According to GGA-PBE, CaZrAg$_{2}$Pb$_{2}$ (P$\bar{6}$2m, #189) (at 2 GPa) has an atomic volume of 23.6 Å³/atom.